Calculations on the HoGeSi(1 5 1) surface (No. 63) with DFT (LDA) yield a γ_surf of 1.18 J/m2.
Calculations on the Cr3Si-type Nb3Os(2 1 1) surface with DFT-PBEsol yield a γ_surf of 3.01 J/m2.
Calculations on the BaY2F8(1 0 0) surface (No. 12) with DFT-r2SCAN yield a γ_surf of 0.56 J/m2.
Calculations on the (101) surface of Y3ZnN (Pnma) with DFT-r2SCAN yield a γ_surf of 1.26 J/m2.
With r2SCAN+rVV10, we obtain for the (1 2 0) facet of InNbTeO5(TeO3) (No. 29) a γ_surf of 1.06 J/m2.
With DFT-r2SCAN, we obtain for the LiCu7P8N16(1 0 0) surface (No. 82) a γ_surf of 1.76 J/m2.
Calculations on the Hf3Nb2B6(1 1 1) surface (No. 65) with DFT-r2SCAN yield a γ_surf of 3.02 J/m2.
With r2SCAN+rVV10, we obtain for the (11-20) surface of 2H-MoSeS (P63mc) a γ_surf of 1.54 J/m2.